{"formula": "LuGe2Si", "sg": "Cmcm", "xc": "r²SCAN+rVV10", "E_form [eV/atom]": -0.4}
{"formula": "Zn2PtRh", "sg": "Fm-3m", "xc": "r²SCAN", "calculated band gap Eg [eV]": 0.0}
{"formula": "IrThGe", "sg": "Pnma", "xc": "r²SCAN", "Fermi velocity (RMS average) [10⁵ m/s]": 2.83, "anisotropy ratio of the plasma frequency (max/min)": 1.61}
{"formula": "PdCu2Cs4S6", "sg": "P-1", "xc": "r²SCAN", "ρ_calc [g cm⁻³]": 4.15, "decomposition energy (negative if stable) [meV per atom]": 59, "E_coh per atom [eV/atom]": 3.33}
{"formula": "BaTl2S2", "sg": "R-3m", "xc": "r²SCAN+rVV10", "volume per atom [Å^3/atom]": 31}
{"formula": "CoP3", "sg": "Im-3", "xc": "HSE", "calculated band gap Eg [eV]": 0.2, "measured": "band gap = 0.43 eV (skutterudite, 298 K)"}
{"formula": "ZnNa2GeS4", "sg": "C2/c", "xc": "r²SCAN", "ρ_calc [g cm⁻³]": 2.98, "decomposition energy (negative if stable) [meV per atom]": 29, "E_coh per atom [eV/atom]": 3.38}
{"formula": "copper aluminium ditelluride (CuAlTe2)", "sg": "I-42d", "case": "element: Te", "xc": "PBEsol, harmonic", "lowest Γ-point optical phonon frequency (PBEsol, negative if imaginary) [cm⁻¹]": 57, "PBEsol maximum zone-center phonon frequency without the nonanalytic term [cm⁻¹]": 315, "PBEsol-calculated frequency of the lowest-lying cell-doubling phonon (negative for an unstable mode) [cm⁻¹]": 42, "most negative imaginary-mode wavenumber calculated with the PBEsol functional (0 if none) [cm⁻¹]": 0, "upper edge of the PBEsol phonon spectrum [cm⁻¹]": 330, "average phonon wavenumber in GGA-PBEsol [cm⁻¹]": 159}
{"formula": "CdSb2Se", "sg": "P6_3mc", "xc": "r²SCAN+rVV10", "ρ_calc [g cm⁻³]": 5.83, "decomposition energy (negative if stable) [meV per atom]": 110, "E_coh per atom [eV/atom]": 2.66}
{"formula": "LuHfSbTe", "sg": "R3m", "xc": "GGA-PBEsol", "E_form [eV/atom]": -0.7}
{"formula": "trisodium orthovanadate (Na3VO4)", "sg": "P2_1", "xc": "r²SCAN", "calculated minimum vertical gap between the valence and conduction bands [eV]": 4.18}
{"formula": "SnTiO4", "sg": "P2/c", "case": "temperature: 300", "xc": "r²SCAN", "κL along the highest-κ direction at 300 K (r2SCAN, BTE) [W m-1 K-1]": 14.11, "r2SCAN BTE phonon thermal conductivity κph in the direction of poorest heat conduction at 300 K [W m-1 K-1]": 9.56, "r2SCAN Boltzmann-transport lattice thermal conductivity anisotropy (highest/lowest direction) at 300 K": 1.48, "average LTC at 300 K excluding isotope scattering, from r2SCAN Boltzmann transport calculations [W m-1 K-1]": 12.06, "⟨Γ/ω⟩ (phonon BTE, r2SCAN, 300 K) [%]": 1.7, "relative coherence contribution to the lattice thermal conductivity at 300 K (BTE, r2SCAN) [%]": 4}
{"formula": "Ca3CoC3N3", "sg": "R-3c", "xc": "r²SCAN", "ρ_calc [g cm⁻³]": 2.78, "decomposition energy (negative if stable) [meV per atom]": 92, "E_coh per atom [eV/atom]": 5.45}
{"formula": "RbNbS3", "sg": "Cmc21", "xc": "r²SCAN+rVV10", "volume per atom [Å^3/atom]": 26}
{"formula": "BaAu4As12", "sg": "Im-3", "xc": "a learned potential, quasi-harmonic to first order, on a structure that the potential relaxed and DFT didn't", "average linear thermal expansion coefficient at 300 K (machine-learning potential) [10⁻⁶/K]": 8.5, "mean linear thermal expansion coefficient from 300 to 1000 K predicted by a machine-learning potential [10⁻⁶/K]": 8.7, "average Grüneisen parameter at 300 K from a machine-learning potential": 1.18, "αV KT (300 K, ML potential) [MPa/K]": 2.21, "axial thermal expansivity along a at T = 300 K using a machine-learned force field [10⁻⁶/K]": 8.5, "linear thermal expansivity parallel to b at T = 300 K (machine-learned force field) [10⁻⁶/K]": 8.5}
{"formula": "ZnCuBa3Sb3", "sg": "Amm2", "xc": "r²SCAN", "volume per atom [Å^3/atom]": 34}
{"formula": "MgCdZnP2", "sg": "P2/m", "xc": "HSE", "calculated band gap Eg [eV]": 1.0}
{"formula": "InZnNaTe3", "sg": "Cc", "case": "temperature: 300", "xc": "Boltzmann equation in PET-MAD, on a structure that the potential relaxed and DFT didn't", "coherence fraction κC/κL at 300 K (MLIP, BTE) [%]": 12, "proportion of heat-carrying phonon scattering due to 4-phonon interactions at 300 K (Peierls-Boltzmann equation, machine-learning force field) [%]": 17, "phonon MFP at 50% of cumulative κL at 300 K from the Boltzmann transport equation with an MLIP [nm]": 11.8}
{"formula": "SrSb2S4", "sg": "R-3m", "xc": "r²SCAN+rVV10", "E_form [eV/atom]": -0.8}
{"formula": "P2SeS2", "sg": "C2", "xc": "r²SCAN+rVV10", "volume per atom [Å^3/atom]": 24}
{"formula": "alpha-GeSe", "sg": "Pnma", "xc": "derived from perturbation theory for the dielectric response (r²SCAN)", "difference between the in-plane principal refractive indices": 0.143}
{"formula": "La3SnC", "sg": "Pm-3m", "xc": "r²SCAN with the coupling to phonons", "r2SCAN Sommerfeld coefficient [mJ/(mol K²)]": 10.17}
{"formula": "LaOI", "sg": "P4/nmm", "xc": "r²SCAN+rVV10", "minimum optical phonon frequency at q = 0 [cm⁻¹]": 64, "ω_max(Γ) with LO–TO splitting [cm⁻¹]": 523, "lowest principal value of static εr": 6.81}
{"formula": "zinc-blende palladium monohydride", "xc": "r²SCAN", "intrinsic resistivity at 300 K [micro-ohm cm]": 7}